DFT results

One H2 molecule in vitreous MgAl$_{2}$O$_{4}$ (at one cell's bottleneck, in a ring of 4 Al, 1 Mg and 5 O atoms, centred 1.55 Å from the nearest atom of the undisturbed glass, closest contact H to O 1.89 Å, at the transition state) was studied in r2SCAN+rVV10 (remark: a learned potential made the glass), where its net molecular charge (Bader) equals -0.04 e, its molecular bond length equals 0.741 Å, its maximum atomic displacement of the glass equals 0.69 Å and its energy cost of deforming the glass equals 0.73 eV.
One HF molecule in vitreous GeO$_{2}$ (at one cell's bottleneck, in a ring of 9 Ge and 9 O atoms, centred 2.08 Å from the nearest atom of the undisturbed glass, closest contact H to O 2.19 Å, at the transition state) was studied in r2SCAN+rVV10 (remark: a learned potential made the glass), where its net molecular charge (Bader) equals -0.02 e, its molecular bond length equals 0.940 Å, its maximum atomic displacement of the glass equals 0.61 Å and its energy cost of deforming the glass equals 0.21 eV.